Crystal & Space group & System & experiment & Method & Result \\
\hline
monoclinic Ba$_{4}$Ca$_{2}$In$_{4}$NOF$_{25}$ & No. 6 & - & - & DFT-r2SCAN & theoretical density 5.23 g/cm3; cohesive energy of the solid 4.66 eV/atom \\
monoclinic AuTaSe & No. 10 & - & - & r²SCAN+rVV10 & theoretical density 13.12 g/cm3; E$_{hull}$ (compound itself excluded from the hull) 77 meV/atom; cohesive energy of the solid 5.40 eV/atom; density of states at the Fermi energy 0.29 per eV per atom \\
Y2CoVN4 & P-1 & no spin & - & DFT-r2SCAN & theoretical density 6.18 g/cm3; cohesive energy of the solid 5.84 eV/atom \\
monoclinic Ti$_{3}$NbAs$_{5}$ & No. 12 & - & - & r²SCAN+rVV10 & theoretical density 6.24 g/cm3; E$_{hull}$ (compound itself excluded from the hull) 63 meV/atom; cohesive energy of the solid 4.96 eV/atom; density of states at the Fermi energy 0.40 per eV per atom \\
monoclinic V$_{3}$Te$_{2}$Se & No. 12 & - & - & r²SCAN+rVV10 & theoretical density 6.39 g/cm3; E$_{hull}$ (compound itself excluded from the hull) 25 meV/atom; cohesive energy of the solid 4.50 eV/atom \\
trigonal BaCo$_{4}$Pt$_{2}$ & No. 147 & - & - & DFT-r2SCAN & theoretical density 10.16 g/cm3; E$_{hull}$ (compound itself excluded from the hull) 86 meV/atom; cohesive energy of the solid 4.90 eV/atom; density of states at the Fermi energy 0.58 per eV per atom \\
triclinic GaAl$_{2}$MoTe$_{6}$ & No. 1 & - & - & r²SCAN+rVV10 & theoretical density 5.22 g/cm3; E$_{hull}$ (compound itself excluded from the hull) 46 meV/atom; cohesive energy of the solid 3.55 eV/atom \\
trigonal Dy$_{2}$Mn$_{3}$Co$_{7}$ & No. 164 & - & - & DFT-r2SCAN & theoretical density 8.80 g/cm3; E$_{hull}$ (compound itself excluded from the hull) 83 meV/atom; density of states at the Fermi energy 0.49 per eV per atom \\
monoclinic Mg$_{3}$Sb$_{2}$As$_{4}$ & No. 15 & - & - & r²SCAN+rVV10 & theoretical density 4.05 g/cm3; E$_{hull}$ (compound itself excluded from the hull) 123 meV/atom; cohesive energy of the solid 2.91 eV/atom \\
TiSnO2 & Cmc21 & - & - & r²SCAN+U+rVV10 & theoretical density 5.53 g/cm3; E$_{hull}$ (compound itself excluded from the hull) 56 meV/atom; density of states at the Fermi energy 0.19 per eV per atom \\
monoclinic ScSbN & No. 12 & - & - & r²SCAN+rVV10 & theoretical density 5.68 g/cm3; E$_{hull}$ (compound itself excluded from the hull) 43 meV/atom; cohesive energy of the solid 5.40 eV/atom; density of states at the Fermi energy 0.16 per eV per atom \\
monoclinic SrCaMoTe$_{4}$ & No. 10 & - & - & DFT-r2SCAN & theoretical density 5.39 g/cm3; E$_{hull}$ (compound itself excluded from the hull) 47 meV/atom; cohesive energy of the solid 3.87 eV/atom; density of states at the Fermi energy 0.10 per eV per atom \\
C$_2$KN$_4$Ti & R$\bar{3}$m, No. 166 & - & - & DFT-r2SCAN & theoretical density 2.67 g/cm3; E$_{hull}$ (compound itself excluded from the hull) 160 meV/atom; cohesive energy of the solid 5.52 eV/atom \\
orthorhombic TlCu$_{3}$Ti$_{2}$Se$_{5}$ & No. 63 & - & - & DFT-r2SCAN & theoretical density 6.63 g/cm3; E$_{hull}$ (compound itself excluded from the hull) 115 meV/atom; cohesive energy of the solid 3.97 eV/atom \\
monoclinic Cu$_{2}$TaO$_{3}$ & No. 13 & - & - & DFT-r2SCAN & theoretical density 8.24 g/cm3; E$_{hull}$ (compound itself excluded from the hull) 53 meV/atom; cohesive energy of the solid 5.92 eV/atom; density of states at the Fermi energy 0.13 per eV per atom \\
monoclinic TaNbSb$_{2}$ & No. 12 & - & - & r²SCAN+rVV10 & theoretical density 10.02 g/cm3; E$_{hull}$ (compound itself excluded from the hull) 20 meV/atom \\
orthorhombic CaMn$_{3}$O$_{4}$ & No. 18 & - & - & DFT-r2SCAN & theoretical density 4.72 g/cm3; cohesive energy of the solid 5.05 eV/atom \\
rhombohedral Bi$_{2}$Sb$_{2}$Se$_{3}$ & No. 166 & - & - & r²SCAN+D4 & theoretical density 7.09 g/cm3; E$_{hull}$ (compound itself excluded from the hull) 5 meV/atom; density of states at the Fermi energy 0.06 per eV per atom \\
TaCo4Ge4 & C2/m & - & - & DFT-r2SCAN & theoretical density 9.98 g/cm3; E$_{hull}$ (compound itself excluded from the hull) 236 meV/atom; cohesive energy of the solid 4.70 eV/atom; density of states at the Fermi energy 0.34 per eV per atom \\
Be4SiO3N2 & Cmc21 & - & - & DFT-r2SCAN & theoretical density 3.07 g/cm3; E$_{hull}$ (compound itself excluded from the hull) 35 meV/atom; cohesive energy of the solid 6.11 eV/atom \\
monoclinic Ge$_{2}$WO$_{5}$ & No. 14 & - & - & DFT-r2SCAN & theoretical density 6.64 g/cm3; E$_{hull}$ (compound itself excluded from the hull) 264 meV/atom; cohesive energy of the solid 5.33 eV/atom; density of states at the Fermi energy 0.30 per eV per atom \\
orthorhombic NaCuTe & No. 62 & - & - & r²SCAN+rVV10 & theoretical density 4.91 g/cm3; cohesive energy of the solid 3.13 eV/atom \\
PdIn2Se4 & Imma & - & - & r²SCAN+rVV10 & theoretical density 6.29 g/cm3; E$_{hull}$ (compound itself excluded from the hull) 55 meV/atom; cohesive energy of the solid 3.47 eV/atom; density of states at the Fermi energy 0.24 per eV per atom \\
monoclinic Au$_{2}$SbSe$_{3}$ & No. 12 & non-spin-polarized & - & r²SCAN+rVV10 & theoretical density 8.00 g/cm3; cohesive energy of the solid 3.18 eV/atom; density of states at the Fermi energy 0.151 per eV per atom \\
monoclinic ZrTiVO$_{6}$ & No. 14 & - & - & r²SCAN+U & theoretical density 5.08 g/cm3; E$_{hull}$ (compound itself excluded from the hull) 10 meV/atom \\
orthorhombic Ca$_{3}$Ag$_{4}$Si$_{3}$ & No. 63 & - & - & DFT-r2SCAN & theoretical density 4.89 g/cm3; E$_{hull}$ (compound itself excluded from the hull) 95 meV/atom; cohesive energy of the solid 3.48 eV/atom; density of states at the Fermi energy 0.41 per eV per atom \\
orthorhombic BiGaO$_{3}$ & No. 26 & - & - & DFT-r2SCAN & theoretical density 8.37 g/cm3; E$_{hull}$ (compound itself excluded from the hull) 33 meV/atom; cohesive energy of the solid 4.40 eV/atom \\
ScAl3B4O12 & C2 & - & - & DFT-r2SCAN & theoretical density 3.83 g/cm3; E$_{hull}$ (compound itself excluded from the hull) 67 meV/atom; cohesive energy of the solid 6.66 eV/atom \\
monoclinic YSn$_{2}$S$_{3}$Cl & No. 8 & - & - & r²SCAN+rVV10 & theoretical density 4.07 g/cm3; cohesive energy of the solid 4.34 eV/atom \\
cubic Ti$_{2}$MoAl & No. 225 & - & - & DFT-r2SCAN & theoretical density 5.72 g/cm3; cohesive energy of the solid 5.00 eV/atom; density of states at the Fermi energy 0.736 per eV per atom \\
orthorhombic thorium diselenide & No. 62 & - & density 8.5 g/cm³ (orthorhombic, 298 K) & r²SCAN+rVV10 & theoretical density 8.48 g/cm3; E$_{hull}$ (compound itself excluded from the hull) -91 meV/atom; cohesive energy of the solid 5.96 eV/atom \\
CuZn3O4 & Pc & - & - & r²SCAN+U+rVV10 & theoretical density 5.79 g/cm3; E$_{hull}$ (compound itself excluded from the hull) 92 meV/atom \\